DFT results

UNiPt4 (F-43m) by MACE-MPA-0 (machine-learned potential) (remark: doubtful: the cell and its end members may not have kept one structure) -> UPt₅–UNi₅ mixing energy (F4̄3m endmembers as reference) 52.68 meV per atom